V2TiC2 [Immm, orthorhombic] by GGA-PBEsol → density of states within about 0.2 eV of the Fermi level 0.399 states/eV per atom
BiSn2Au [P21/m, monoclinic] by GGA-PBEsol → mean distance from the Au site to its 9 nearest neighbours 3.012 Å